Ruddlesden–Popper Cs2SnI2Cl2; r²SCAN + SOC; intrinsic Seebeck coefficient at 900 K with DOS scattering: 173 μV/K
Y2MgTe4 [C2/m]; HSE06 + SOC; intrinsic Seebeck coefficient at 600 K with DOS scattering: 669 μV/K; intrinsic Seebeck coefficient at 900 K with DOS scattering: 438 μV/K
Ag2HgSiTe4 [I-42m]; r²SCAN + SOC (remark: The undoped crystal's own electrons and holes change the coefficient by 10 μV/K or more up to 10¹⁸ per cm³ at 300 K, up to 10¹⁹ at 600 K and up to 10²⁰ at 900 K, and the second set's often at heavier doping and lower temperature too. Those values, of which some even have their sign reversed, hang on the gap, and on giving electrons and holes the same relaxation time. r2SCAN usually makes a gap too narrow. HSE06 gives these bands a gap of 0.48 eV); intrinsic Seebeck coefficient at 300 K with DOS scattering: -129 μV/K; intrinsic Seebeck coefficient at 600 K with DOS scattering: -71 μV/K; intrinsic Seebeck coefficient at 900 K with DOS scattering: -57 μV/K
Zn5Te4Se [P3m1]; HSE06 + SOC; intrinsic Seebeck coefficient at 600 K with DOS scattering: -673 μV/K; intrinsic Seebeck coefficient at 900 K with DOS scattering: -562 μV/K